Within LDA on r2SCAN+rVV10 geometries, a freestanding Hf0.5Zr0.5O2 membrane with (-111) faces and 6 cation layers, derived from the monoclinic P21/c polymorph (Hf and Zr in alternate planes, 2×1 cell, bare, doped with 2 Y for Hf and 1 O vacancy per 88 Å² cell, dopants in the outermost cation layer) (remark: not checked against measurements) is found to have a solution energy (taking up bixbyite Y2O3 and giving off monoclinic HfO2) of -0.488 eV per Y and a change on doping in the vacuum-level step (face near the dopants minus far face) of -0.51 eV.
a substrate-free HfO2 film 6 cation layers thick, cut parallel to the (101) plane of the tetragonal P42/nmc crystal (indexed on a 3.6 × 3.6 × 5.2 Å cell, with 2 H2O taken up on each face, doped with 2 Y for Hf and 1 O vacancy per 45 Å² cell, dopants in the outermost cation layer at the face with the lower vacuum level before doping) was studied in r2SCAN on r2SCAN+rVV10 geometries (remark: not checked against measurements; includes the doped film's leaving its phase), where its solution energy (taking up bixbyite Y2O3 and giving off monoclinic HfO2) equals -0.796 eV per Y.